Task: estimate the TM result for substitutional Bi on the Sb site (Bi_Sb) (site 3 of 4) in tetragonal La4Ni3Sb8 in P-4m2 (Bi doping level: 6.25%) (remark: doubtful).
Answer: density of states within about 0.4 eV of the Fermi level 0.591 states/eV per atom

Q: What does HSE06 give for substitutional Ag on the Rh site (Ag_Rh) in cubic ScHfIrRh in F-43m (sublattice concentration 1/8)?
A: The density of states within about 0.4 eV of the Fermi level is 0.460 states/eV per atom.